trigonal CuAl₂ (#164), neutral copper on the aluminum site, 27-atom simulation cell by PBEsol -> average outward displacement of the defect's nearest neighbors -0.037 Å, max. displacement of host atoms 0.049 Å